First-principles data

Formula; Symmetry; System; Theory; Theoretical energy separation between the highest filled and lowest empty states [eV]
ZnCrAlS4; No. 74; Pb substitutional on Al, 1 out of 4; LDA; 0.000